First-principles data

When a freestanding sheet of BiAs2Sb3Se4Te5 is calculated with DFT-PBE (remark: doubtful), the IP is 4.71 eV.